{"formula": "GeSb3", "sg": "No. 166", "xc": "MACE-MPA-0 (machine-learned potential)", "remark": "doubtful", "mixing enthalpy (reference states: Sb and Ge, both in space group R-3m) [meV/atom]": 22.27}